Calculated properties

ordered Sn0.25Si0.75O2 (Immm), (001) plane strained biaxially by -3% by PBEsol -> harmonic mean of the directional hole effective masses 1.394 m₀
InS, sheet, +0.5% equibiaxial in-plane strain by LDA -> harmonic mean of the directional hole effective masses 0.521 m₀, strain energy per atom 0.257 meV atom⁻¹, mean normal membrane stress (tension positive) 0.199 N/m